Calculated properties

formula, symmetry, case, theory, result
Sc4Hf2AlInC2, I4/mmm, -, PET-OMat-S (machine-learned potential), transverse speed of sound in a polycrystal 3.804 km/s; elastic Debye temperature 473.1 K
Al₃NiPd₂, P4/mmm, -, r2SCAN, energy of formation -0.81 eV per atom
SrBa₃Ge₂S₈, Pm, -, r2SCAN, hole mass (harmonic mean over directions) 0.704 m_e
Ta₂Si, I4/mcm, -3% (001) biaxial strain, HSE06, "density of states within about 0.2 eV of the Fermi level 0.364 states/eV per atom; energy relative to the unstrained cell 34.77 meV/atom; mean in-plane stress, positive in tension -12.32 GPa"